Computed values

SnTe8Se7O32 in #1 by r2SCANh → volume 16 Å³ per atom